We ran HSE06 on the (100) surface of Ruddlesden-Popper Ba2SnO4 (I4/mmm) (10.4 Å film) and found that its E_vac − E_CBM is 1.53 eV. We ran mTASK on the (110) surface of KBr3 (P-1) (10.9 Å film) and found that its E_vac − E_CBM is 4.22 eV.